DFT results

interfacial Cl interstitial, NiSi0.5Ge0.5(10-1) on Si0.5Ge0.5(111), 1.88×10¹⁴/cm² | DFT-r2SCAN (remark: an idealized interface; this method failed its lab check) | energy of an interstitial in Si0.5Ge0.5 away from the interface, relative to the main interface site 2.26 eV | interstitial site energy at the interface, referenced to the main interface site 0.00 eV | energy of an interstitial in NiSi0.5Ge0.5 away from the interface, relative to the main interface site 3.81 eV
Cd/ZnSe (001) Schottky contact | DFT-r2SCAN | interfacial energy 0.10 J m-2